Simulation summary

According to DD-r²SCAN, Va_Mg in MgO (total spin moment of 3 μB in the +1 charge state and 2 μB in the 0 charge state) (remark: the carrier changes its orbital on the way; from an extrapolated curve; such barriers missed their lab check, and real ones can be far lower) has an Eb,p (classical, CC diagram, q = 0 before capture) of 0.00 eV.
According to rev-vdW-DF2//r²SCAN+rVV10, the reaction Cl* → Cl(g) (desorption of a radical) at a surface As adatom on otherwise clean InAs(111)B-2×2 (one As neighbor left uncapped, A_cell = 1.92 nm²) (remark: not checked against measurements) has a ΔE_des of 1.69 eV.
According to r²SCAN+rVV10, GaN(10-10), with one OH on each top Ga and one H on each top N, after replacing 2.0 OH per nm² by F (0.99 nm² cell) has a no. of broken back bonds (whole cell) of 0.
According to harmonic transition-state theory on rev-vdW-DF2, the surface step Rh(C2H4)2(ads) → Rh(C2H4)(ads) + C2H4(ads) on Al/Rh-terminated RhAl(110) with a preadsorbed AlCl coverage of 5.9 nm⁻² (surface cell area 1.01 nm²) (remark: this method missed its lab check on clean surfaces' barriers; the barrier may be too high, as the path starts above the reactants' lowest state; the layer rearranges into a higher form than its reference, and a lower one may exist; the barrier may be too low, as DFT didn't follow the whole path) has a base-10 logarithm of the forward reaction rate constant in s⁻¹ at 200 °C of -15.5, a base-10 logarithm of the forward reaction rate constant in s⁻¹ at 300 °C of -10.4 and a base-10 logarithm of the forward reaction rate constant in s⁻¹ at 400 °C of -6.8.
According to DD-PBE0 on HSE06 geometries, the Ga_Zr–Va_O complex in m-ZrO2 (charge 0, spin 1/2, on the O site with 3 Zr at a mean 2.09 Å, about C1 symmetry, nucleus: Zr with 6 O at 2.04 to 2.28 Å, 3.48 Å from the atom with the most spin) (remark: this charge is never the stable one) has a spin-up minus spin-down electron count in the atom's Voronoi cell of 0.223 electrons.
According to HSE, Fe_i in monoclinic HfO2 (P2_1/c, No. 14) (total spin moment of 4 μB in the +2 charge state and 3 μB in the +1 charge state) (remark: the host also self-traps holes; such barriers missed their lab check, and real ones can be far lower) has an Eb,p (classical, CC diagram, q = +1 before capture) of 1.69 eV and a non-radiative hole-capture barrier by Marcus theory, starting from charge state +1 of 1.71 eV.
According to ωB97X-D3(BJ), the gas-phase oxidative addition Rh(EtCp) + SiH2Cl2 → RhH(SiHCl2)(EtCp) has a Hirshfeld charge of Rh in the first reactant of 0.23 e, a r(Si-H) for the reacting bond of reactant 2 of 1.47 Å, a MBO of the reacting Si–H bond in reactant 2 of 0.94 and a q_Hirshfeld(Si) in reactant 2 of 0.35 e.
According to HSE06 on r²SCAN geometries, an O atom (bonded to 1 In and 2 Zn; 1.73 Å from the defect) at interstitial H (charge +1; as a hydroxyl; nearest metals Zn at 2.5 Å, Zn at 2.5 Å, In at 2.7 Å, In at 2.7 Å and In at 2.7 Å) in a-InGaZnO (In:Ga:Zn = 1:1:2) (remark: such values missed their lab check; a learned potential made the glass; includes a lasting rearrangement of the glass) has a C_Q(¹⁷O) of 3.92 MHz.
At the TASK level, interstitial O near the interface of orthorhombic Hf0.5Zr0.5O2(100) on amorphous SiO2 (0.1 Å into the orthorhombic Hf0.5Zr0.5O2 from interface 1, bonded to 2 Hf + 1 Zr at charge +1, bonded to 1 Hf + 1 Si + 1 Zr at charge -2) (remark: one site in one model; shallow levels aren't counted; the defect moves or rebonds away from this site) shows a lowest-formation-energy charge state at the VBM of orthorhombic Hf0.5Zr0.5O2 of 1 e and a lowest-energy charge state with the Fermi level at the conduction-band minimum of orthorhombic Hf0.5Zr0.5O2 of -2 e.
At the rev-vdW-DF2 level, adsorbed SiH3 on iPr-dad-precovered (0.6 nm⁻²) Co/Si-terminated CoSi(100) (1.56 nm² cell, iPr-dad: 1,4-diisopropyl-1,4-diazabutadiene) (remark: this method missed its lab check on clean surfaces) shows a formation energy w.r.t. SiH4(g) + H2(g) of -1.39 eV.
At the harmonic transition-state theory on rev-vdW-DF2 level, the reaction CHCHO* → C2H2* + O* on Rh(100) (remark: this method missed its lab check on barriers) shows a base-10 logarithm of the forward reaction rate constant in s⁻¹ at 200 °C of 1.7, a base-10 logarithm of the forward reaction rate constant in s⁻¹ at 300 °C of 3.6, a base-10 logarithm of the forward reaction rate constant in s⁻¹ at 400 °C of 5.0 and a log10 of the reverse rate constant in s⁻¹ at 300 °C, per site at unit coverages of -0.6.
At the r²SCAN+rVV10 level, a bilayer of WSiGeN4 (N-Si-N-W-N-Ge-N from the bottom) on WSiGeN4 (N-Ge-N-W-N-Si-N from the bottom) with its upper layer shifted 1/6 of the cell's long diagonal from AbBcBbA AbBcBbA stacking (sites lettered from the bottom, anions in capitals, AbBcBbA BcCaCcB is at 1/3) (remark: not checked against measurements) shows an energy difference from the AbBcBbA BcCaCcB stacking of 42.84 meV per unit cell, an interlayer gap Δz between the interfacial atomic planes of 3.274 Å and a potential step ΔV (upper minus lower vacuum) of 30.4 mV.
At the HSE level, an Al atom (bonded to 5 O at 1.86 to 1.98 Å; 1.8 Å from the defect's centre; 4.8 Å into the amorphous Al2O3 from the interface) at an O vacancy (charge 0; 4.3 Å into the amorphous Al2O3 from the interface) in a stack of Si(001)–Al2O3 interface (remark: one small model of the interface) shows an Al IAO charge (ground state) of 1.12 e.
According to r²SCAN, Ga_Ta in TaN (P-6m2, No. 187) (remark: not checked against measurements) has a defect formation energy of dissolved Ga, chemical potentials fixed by bulk Ga and bulk Ta of 4.29 eV.
At the DFT-LDA level, antipolar Pbca-HfO2 with 6.25% of the host cations replaced by erbium and 1.56% of the oxygen sites left vacant to compensate (epitaxial constraint: polar phase (111), biaxial strain 0%, orientation of lowest energy for this phase, 1 SQS, Hf30Er2O63) (remark: not checked against measurements) shows an energy difference from the polar Pca2_1 film, E − E_film(Pca2_1) of -10.4 meV per formula unit.
At the optB88-vdW//rev-vdW-DF2 level, the reaction AlH2(Me-amd)* → AlH(Me-amd)* + H* on Co(0001) (Me-amd: N,N'-dimethylacetamidinate) (remark: the same calculation in rev-vdW-DF2 missed its lab check; the barrier may be too low, as DFT didn't follow the whole path) shows an Ea from the adsorbed reactant of 0.18 eV and an energy of the activated complex relative to the reactant in the gas phase of -2.10 eV.
At the HSE06 on r²SCAN geometries level, an O atom (bonded to 1 In and 3 Ga; 3.16 Å from the defect) at an O vacancy (charge 0; the missing O was bonded to 3 In and 1 Ga; nearest metals Ga at 1.6 Å, In at 2.1 Å, In at 2.3 Å, In at 2.6 Å and In at 3.2 Å) in non-crystalline In-Ga oxide of metal composition In:Ga = 1:1 (remark: such values missed their lab check; a learned potential made the glass) shows a C_Q(¹⁷O) of -1.69 MHz.
At the RPBE//rev-vdW-DF2 level, the cleavage of CCC* into C2* and C* on Al/Cu-terminated θ-CuAl2(101) (remark: the surface itself rearranges) shows an Ea from the adsorbed reactant of 1.55 eV.
According to r²SCAN+rVV10, a single Ni adatom on W(110) under 3% of biaxial compression has a minimum adatom–W distance at the TS of the lowest-barrier hop of 2.34 Å, a transition-state height above the clean surface's topmost atom, for the lowest-barrier hop of 1.91 Å, a net Bader charge at the saddle point of the lowest-energy hopping path of -0.28 e and an unsigned Hirshfeld spin moment of the adatom in the transition state for the easiest hop of 0.00 μB.
At the LAK on r²SCAN geometries level, a Zn atom (bonded to 4 O; 2.12 Å from the defect) at an O vacancy holding one H (charge +1; as H on metal; the missing O was bonded to 2 In, 1 Ga and 1 Zn; nearest metals Ga at 1.6 Å, Zn at 2.1 Å, In at 2.4 Å, In at 2.5 Å and Ga at 3.2 Å) in amorphous In-Ga-Zn oxide (In:Ga:Zn = 4:1:1) (remark: such values missed their lab check; a learned potential made the glass) shows a ⁶⁷Zn quadrupole coupling constant (C_Q) of -29.8 MHz.
According to harmonic transition-state theory on optB88-vdW//rev-vdW-DF2, CH3CH2OH* → CH3CH2O* + H* on Mo(110), 1.1 C6H5CH3 per nm² precoverage (surface cell area 1.75 nm²) (remark: the same calculation in rev-vdW-DF2 missed its lab check on clean surfaces' barriers) has a base-10 logarithm of the forward reaction rate constant in s⁻¹ at 200 °C of 11.9, a base-10 logarithm of the forward reaction rate constant in s⁻¹ at 300 °C of 12.1, a base-10 logarithm of the forward reaction rate constant in s⁻¹ at 400 °C of 12.2 and a log10 of the reverse rate constant in s⁻¹ at 300 °C, per site at unit coverages of -2.6.
At the r²SCAN+rVV10 level, the reaction Hf-N + HCl → Hf-Cl + H-N of one molecule with one Hf-N bond in amorphous phase of Hf2Si2O5N2 (at one 2.06 Å bond picked for a low product, with the attacked Hf bonded to 5 O and 1 N, and the leaving N to 1 Si and 2 Hf at angles of 100° and 120° to the bond, before the molecule comes) (remark: a learned potential made the glass) shows a q_Bader(attacked Hf) of 2.60 e and a Bader charge q(N) of the leaving atom of -1.96 e.
According to GGA-PBEsol, diffusion of the substitutional Pd–Ni-vacancy pair along the Σ3 (112)[1-10] STGB of CsCl-type NiAl (remark: not checked against measurements; a path might leave an antisite behind; a lower path may exist) has a barrier height for diffusive migration along [11-1] of 2.60 eV, a minimum migration barrier over directions, relative to the bulk value of -0.20 eV and a migration barrier in the easiest direction minus the bulk's, plus the segregation energy of -0.48 eV.
According to r²SCAN + T-matrix, Al_i in Si (+2 charge state with 1 unpaired e⁻) (remark: not checked against measurements; leaves out scattering by the defect's spin or reorientation) has a lowest resonant phonon-scattering frequency, sharp or broad, from the scattering phase shifts of 7.0 THz.
According to r²SCAN, Mo migration by the interstitial mechanism in ZrSiO4 (I41/amd) (path: the lowest for long-range travel along one line, charge +2) (remark: the supercell may bias an open shell's anisotropy; not checked against measurements) has a slope of migration energy vs. tensile biaxial strain in the (001) plane of -136 meV/%, a min. dE_m/dε over orientations (uniaxial stress ∥ [100], tensile ε > 0) of -74 meV/% and a max. dE_m/dε over orientations (uniaxial stress ∥ [100], tensile ε > 0) of -56 meV/%.
At the transition-state theory on r²SCAN on r²SCAN+rVV10 geometries level, one N2 molecule in amorphous Na2Si2O5 (remark: not checked against measurements; a learned potential made the glass; uncertain by an order of magnitude or more; a real film may be far more permeable; in some cells a lower path may be missing, or what the saddle joins is unconfirmed, or the barrier is only a lower bound for its path, or one of the path's saddles is unconfirmed, so the barrier may be too low) shows a dilute-gas permeability at 25 °C (log10 of the value in mol/(m s Pa), median of 5 cells) of -44.6, a dilute-gas permeability at 200 °C (log10 of the value in mol/(m s Pa), median of 5 cells) of -33.7 and a dilute-gas permeability at 400 °C (log10 of the value in mol/(m s Pa), median of 5 cells) of -28.2.
According to r²SCAN, an O atom (bonded to 2 In and 1 Ga; 2.44 Å from the defect) at interstitial H (charge +1; as a hydroxyl; nearest metals Ga at 2.4 Å, Ga at 2.5 Å, Ga at 3.2 Å, Ga at 3.2 Å and In at 3.5 Å) in amorphous In-Ga-Zn oxide (In:Ga:Zn = 2:3:1) (remark: such values missed their lab check; a learned potential made the glass; includes a lasting rearrangement of the glass) has a C_Q(¹⁷O) of 6.62 MHz and an asymmetry parameter η of the electric field gradient tensor of 0.43.
According to HSE, As on Ga's site with added H near the interface of Al2O3 on cation-terminated In0.5Ga0.5As(001) (0.6 Å into the In0.5Ga0.5As from interface 1, the upper cation-terminated (001) face of In0.5Ga0.5As against Al2O3) (remark: one site in one model; one charge is only metastable; the passivant doesn't stay bonded at the defect; this method missed its lab check) has a thermodynamic charge transition level ε(0/-1) referenced to the In0.5Ga0.5As valence band maximum of 1.07 eV.
At the GGA-PBEsol level, interstitial O at the Σ9 (221)[1-10] symmetric tilt grain boundary in fluorite CoSi2 (one impurity atom per 1.27 nm²) (remark: not checked against measurements) shows an effect of solute on work of separation, per solute atom, Rice-Wang (positive = cohesion-enhancing, negative = embrittling), without solute rearrangement to other surface sites of -1.38 eV.
At the r²SCAN-D4/SMD//B3LYP-D4 with no outer waters level, [V(H2O)6]³⁺(aq) + HPO4²⁻(aq) ⇌ [V(H2PO4)(OH)(H2O)4]⁺(aq) + H2O (ligand, in any protonation state: phosphate) (remark: the same calculation in ωB97M-V/SMD missed its lab check; the method's mean absolute error on like measurements is 10.1 log units) shows a binding constant expressed as log10 K at 25 °C of 28.8.
According to r²SCAN, an O atom (bonded to 2 In and 2 Zn; 3.68 Å from the defect) at an O vacancy (charge +2; the missing O was bonded to 1 In, 1 Ga and 1 Zn; nearest metals In at 2.3 Å, Zn at 2.7 Å, Zn at 2.7 Å, Ga at 3.2 Å and Ga at 3.4 Å) in amorphous In-Ga-Zn oxide (In:Ga:Zn = 4:2:3) (remark: not checked against measurements; a learned potential made the glass; includes a lasting rearrangement of the glass; without the cell's charged background, about 0.2 eV higher per unit of positive charge; with the core hole its sign may differ) has an initial-state O 1s core-level shift (CLS) from the mean O binding energy in the defect-free film of -0.01 eV and an initial-state O 1s core-level binding energy shift relative to the same atom in the defect-free structure of -0.06 eV.
According to GGA-PBEsol, a single Rh adatom on bare GaAs(110) (remark: the same calculation in r2SCAN+rVV10 missed its lab check on barriers; it lies within the top layers, so is no ordinary adatom; the saddle lies beneath the surface) has an adatom migration barrier for hopping in the second most favorable direction of 1.086 eV.